First-principles data

DFT-PBEsol run on polar Pca2₁ phase of Hf0.5Zr0.5O2 with 6.25 cat.% Ge, (001) layer under equibiaxial strain of +1%, one Hf15Zr15Ge2O64 special quasi-random cell, domain-wall-free switching with interchange of spacer and polar sublayers (remark: the same calculation in r2SCAN+rVV10 missed its lab check; real films switch at far lower fields) finished: intrinsic coercive field from the path's steepest slope (forward) = 21.3 MV/cm, intrinsic coercive field from the path's steepest slope (backward) = 22.8 MV/cm